the aqueous equilibrium [Co(NH3)3(H2O)3]³⁺ ⇌ [Co(NH3)3(OH)(H2O)2]²⁺ + H⁺
functional: r²SCAN-D4/SMD//B3LYP-D4 with 12 explicit outer waters
remark: the same calculation in ωB97M-V/SMD missed its lab check; the method's mean absolute error on like measurements is 2.6 log units; a species may have a lower form
−log₁₀ K_a (T = 25 °C): 1.9